| crystal | symmetry | observed | theory | result |
|---|---|---|---|---|
| L10 TiGa | P4/mmm | - | PBEsol | V/N 15.1 Å³ per atom |
| rock-salt calcium telluride | - | - | LDA | conduction-band effective mass 0.30 mₑ |
| osmium diphosphide | Immm | OsP2 (Pnnm): formation enthalpy = -33 kcal/mol (298 K) | r2SCAN | formation energy per atom -0.08 eV/atom |
| MoZrTiN3 | I4mm | - | SevenNet-0 (machine-learned potential) | lowest Γ-point phonon frequency excluding acoustic modes (imaginary reported as negative) 54.34 cm^-1 |